Simulation summary

1. B2CNi2Tm (space group I4/mmm), (112) surface: RPBE RPBE energy barrier for NH3 dissociation from the molecularly adsorbed state 0.79 eV, RPBE energy barrier for dissociative chemisorption of NH3(g) 0.02 eV, dissociative chemisorption energy of NH3 with fragments on neighbouring sites at the RPBE level -0.66 eV, DFT-RPBE transition state energy for dissociative chemisorption of NH3 0.02 eV, RPBE E_ads(NH3, molecular) -0.77 eV